Calculated properties

surface reaction CH₂CH* → CH₂* + CH* on θ-phase CuAl₂(101) (Al/Cu termination) by r2SCAN+rVV10//rev-vdW-DF2 (remark: the same calculation in rev-vdW-DF2 missed its lab check; the barrier may be too low, as DFT didn't follow the whole path) → forward barrier Ea,fwd, referenced to the adsorbed reactant 1.37 eV
Al(CH₃)₃Cl* dissociation to Al(CH₃)₃* + Cl* at the (100) surface of rhodium by optB88-vdW//rev-vdW-DF2 (remark: the same calculation in rev-vdW-DF2 missed its lab check; further bonds break past the saddle) → forward barrier Ea,fwd, referenced to the adsorbed reactant 0.34 eV
dissociation of adsorbed Si₃H₈ into SiH₃SiHSiH₃* and H* on the Co/Si-terminated (100) surface of CoSi at an EtCp precoverage of 1.9 nm⁻², lateral cell area: 1.56 nm² by r2SCAN+rVV10//rev-vdW-DF2 (remark: the same calculation in rev-vdW-DF2 missed its lab check on clean surfaces' barriers; it may split as it lands; the barrier may be too high, as the path starts above the reactants' lowest state; the slab's lower magnetic state isn't used) → forward barrier Ea,fwd, referenced to the adsorbed reactant 0.55 eV
the reaction AlH(dmap)* → AlH* + dmap* on Al/Cu-terminated η2-CuAl(001) (axes b < c < a), dmap: 1-dimethylamino-2-propoxide by rev-vdW-DF2 (remark: this method missed its lab check) → forward barrier Ea,fwd, referenced to the adsorbed reactant 1.19 eV
the reaction HCOOH* → HCO* + OH* on Ru(0001) precovered with 2.9 PF3 per nm², 1.02 nm² cell by rev-vdW-DF2 (remark: this method missed its lab check on clean surfaces' barriers) → forward barrier Ea,fwd, referenced to the adsorbed reactant 0.40 eV, Ea,rev (from separately adsorbed products) 0.80 eV, transition-state destabilization relative to the clean surface, both energies referenced to the gas (positive = less stable) 0.03 eV
reaction Ti(N(CH3)2)3(Cp)* → Ti(cyclo[CCHCHCHCH])(N(CH3)2)3* + H* on Si-terminated C54-TiSi2(111) precovered with 17.6 Ti per nm², lateral cell area: 1.82 nm² by rev-vdW-DF2 (remark: this method missed its lab check on clean surfaces' barriers; the program warned about an electronic state; an adsorbed state may be short-lived) → forward barrier Ea,fwd, referenced to the adsorbed reactant 0.19 eV
reaction HCOOH* → HCO* + OH* on Ir(211) precovered with 1.6 (MeCp) per nm², lateral cell area: 1.82 nm² by rev-vdW-DF2 (remark: this method missed its lab check on clean surfaces' barriers) → forward barrier Ea,fwd, referenced to the adsorbed reactant 0.45 eV, Ea,rev (from separately adsorbed products) 1.31 eV
reaction ZrCp2* → Zr(cyclo[CCHCHCHCH])(Cp)* + H* on Al-terminated D023-ZrAl3(110) by optB88-vdW//rev-vdW-DF2 (remark: the same calculation in rev-vdW-DF2 missed its lab check) → forward barrier Ea,fwd, referenced to the adsorbed reactant 0.93 eV